{"compound": "amorphous HfO2 with 6.7×10¹⁴ OH/cm²", "system": "HfCl4 adsorbed on a full inhibitor layer of butyltrihydroxysilane (bound by Si(nBu)(OH)3 + OH* → SiC4H11O3* + H2O; 4.2 per nm²), 1.19 nm² cell, gas at 10 Pa", "method": "transition-state theory on rev-vdW-DF2//r2SCAN+rVV10", "remark": "not checked against measurements; one patch of a glass that a learned potential made; the reference layer relaxed to a lower form; with estimated vibrations", "common logarithm of the fraction of sites occupied by the intact molecule at equilibrium at 250 °C, disregarding reactions": -9.1}
{"compound": "amorphous SiO2 with 4.1×10¹⁴ OH/cm²", "system": "H2O adsorbed on a full inhibitor layer of CF3COOH (bound by CF3COOH + OH* → C2O2F3* + H2O; 3.4 per nm²), 1.45 nm² cell, gas at 10 Pa", "method": "transition-state theory on HSE06-D3(BJ)//r2SCAN+rVV10", "remark": "r2SCAN+rVV10 missed its lab check on layers' densities and losses; one patch of a glass that a learned potential made; the slab has a lower form", "common logarithm of the fraction of sites occupied by the intact molecule at equilibrium at 250 °C, disregarding reactions": -7.2}